Computed values

[r²SCAN+rVV10] bare Rh(111), surface Rh atom (bonded to 2 H and 9 Rh; level with the adsorbate-free surface's top heavy atom) beside reacted H2 (split into 2 × H (on Rh)), coverage 1.01 per nm² (remark: other products may be lower): bond length Rh-H = 1.84 Å, shortest bond length Rh-Rh = 2.66 Å, longest bond length Rh-Rh = 2.75 Å